First-principles data

According to vdW-DF3-opt2, Nb_Hf in HfTiTe4 (Imma) (1 out of 4) (remark: doubtful: it includes the strain energy of another functional's geometry) has an energy of substitution of 1.41 eV.

At the PET-OMat-S (machine-learned potential) level, P substituting for Se (6-fold site) in Ge2Se3 (R-3m) (1 in 21) (remark: doubtful: it includes the strain energy of another functional's geometry) shows an energy of substitution of 0.48 eV.